cubic In₃AlP₄ (P4̄3m, cubic), neutral lithium interstitial defect, 32-atom cell, from the pure elements by r2SCAN -> E_f 0.5 eV
NiBrI (R3m), neutral Ni vacancy, 24-atom cell, from the pure elements by LDA (remark: doubtful: it includes the strain energy of another functional's geometry) -> E_f 0.3 eV
trigonal Zr₂HfCN₂ (P3m1, trigonal), neutral vacant zirconium site (next to 3 C and 3 N), 24-atom cell, from the pure elements by PET-MAD-S 1.6 (machine-learned potential) -> E_f 5.1 eV
trigonal HfTe₂ (P3̄m1, trigonal), neutral tellurium interstitial, 27-atom cell, Hf-rich by LDA (remark: doubtful: it includes the strain energy of another functional's geometry) -> E_f 3.8 eV
Sb₃GaSe₄Te₂, neutral antimony-on-tellurium antisite (site 2 of 2) in a sheet, 20-atom cell, from the pure elements by SevenNet-l3i5 (machine-learned potential) -> E_f 0.8 eV
Li3Au (Fm-3m), neutral Li vacancy (next to 4 Au and 4 Li), 32-atom cell, Au-rich by PBEsol -> E_f 0.1 eV
NbMoS2Se2 (P-6m2), neutral Nb-on-Mo antisite, 24-atom cell, from the pure elements by r²SCAN+D3(BJ) -> E_f -0.5 eV
trigonal Nb₂S₃Se (P3m1, trigonal), neutral vacant sulfur site (site 2 of 3), 24-atom cell, from the pure elements by PBE+D3(BJ) -> E_f 2.9 eV
trigonal Al₂AsSb (P3m1, trigonal), neutral vacant arsenic site (site 2 of 3), 48-atom cell, from the pure elements by PBEsol (remark: doubtful) -> E_f 3.2 eV
La2C3 (I-43d), neutral La vacancy, 40-atom cell, La-rich by PBE -> E_f 1.9 eV
trigonal Al₅Cu (P3̄m1, trigonal), neutral vacant copper site, 48-atom cell, Al-rich by r2SCAN -> E_f 0.6 eV
Pt5S2Se8 (P-3m1), neutral Se-on-S antisite, 45-atom cell, from the pure elements by PBE+D3(BJ) -> E_f 0.1 eV